First-principles data

According to DFT-PBEsol, NiPt2Fe (space group P4/mmm, no. 123) has a lowest optical phonon frequency at Γ (imaginary shown as negative) of 103.0 cm-1.